DFT results

formula & symmetry & functional & lowest zone-center optical phonon frequency (negative if imaginary) [1/cm] \\
\hline
half-Heusler VNiAs & F-43m & SevenNet-l3i5 (machine-learned potential) & 140.7 \\